Q: What does rev-vdW-DF2 give for Si at a subsurface interstitial site of Rh(110) (1.6 Si atoms/nm², most stable site 2.15 to 4.3 Å deep) (remark: metastable, as a structure with a displaced host atom lies over 1 eV lower)?
A: The maximal displacement magnitude among host atoms is 0.45 angstrom and the lattice distortion energy of the host is 3.31 eV.

Task: estimate the rev-vdW-DF2 result for F in a subsurface interstitial site below the Si-terminated (021) surface of C49-TiSi2 (axes a < c < b, the most weakly bound atom of an adsorbed layer of 9.8 F atoms/nm² (8 per cell), with the others left on the surface, most stable site up to 2.37 Å deep) (remark: the real surface would probably be partly covered by its own adatoms; a host atom moved far off its site; metastable, as a structure with a displaced host atom lies lower).
Answer: max. host atom displacement (combined effect of all F in the cell) 1.61 angstrom and total strain energy of the substrate in the simulation cell, arising from all its F atoms 6.47 eV

Task: estimate the rev-vdW-DF2 result for the transition state for diffusion of F into the Al-terminated θ-CuAl2(001) surface (the most weakly bound atom of an adsorbed layer of 9.6 F atoms/nm² (7 per cell), with the others left on the surface, between its most stable site up to 2.15 Å deep and that 2.15 to 5 Å deep) (remark: the layer reconstructs the surface, and other reconstructions may be lower; a whole plane shifted sideways, so it may depend on the slab's size; the saddle leads to a state with a displaced host atom).
Answer: max. host atom displacement (combined effect of all F in the cell) 2.62 angstrom and total strain energy of the substrate in the simulation cell, arising from all its F atoms 3.92 eV

Task: estimate the rev-vdW-DF2 result for interstitial N in the subsurface of Si-terminated NiSi2(111) (the most weakly bound atom of an adsorbed layer of 5.9 N atoms/nm² (3 per cell), with the others left on the surface, most stable site 2.58 to 5.16 Å deep) (remark: the layer reconstructs the surface, and other reconstructions may be lower; a whole plane shifted sideways, so it may depend on the slab's size).
Answer: max. host atom displacement (combined effect of all N in the cell) 1.12 angstrom and total strain energy of the substrate in the simulation cell, arising from all its N atoms 4.05 eV

Q: What does rev-vdW-DF2 give for the TS for O penetration into the Al/Ir-terminated IrAl(110) surface (the most weakly bound atom of an adsorbed layer of 5.9 O atoms/nm² (3 per cell), with the others left on the surface, between its most stable site up to 2.15 Å deep and that 2.15 to 4.3 Å deep) (remark: the saddle leads to a state with another adatom moved)?
A: The max. host atom displacement (combined effect of all O in the cell) is 0.79 angstrom and the total strain energy of the substrate in the simulation cell, arising from all its O atoms is 3.72 eV.

Q: What does rev-vdW-DF2 give for the transition state for diffusion of B into the Al-terminated γ-TiAl(110) surface (indices of the four-atom cell, 1.5 B atoms/nm², between its most stable site on the surface and that up to 2.15 Å deep)?
A: The maximal displacement magnitude among host atoms is 0.84 angstrom and the lattice distortion energy of the host is 1.57 eV.

Task: estimate the rev-vdW-DF2 result for interstitial S in the subsurface of Si-terminated NbSi2(10-12) (1.0 S atoms/nm², most stable site up to 2.15 Å deep) (remark: a host atom moved far off its site; metastable, as a structure with a displaced host atom lies over 1 eV lower).
Answer: maximal displacement magnitude among host atoms 1.23 angstrom and lattice distortion energy of the host 4.23 eV

Q: What does rev-vdW-DF2 give for subsurface O (interstitial) at stepped Ir(211) (1.4 O atoms/nm², most stable site 2.15 to 4.3 Å deep)?
A: The maximal displacement magnitude among host atoms is 0.34 angstrom and the lattice distortion energy of the host is 2.34 eV.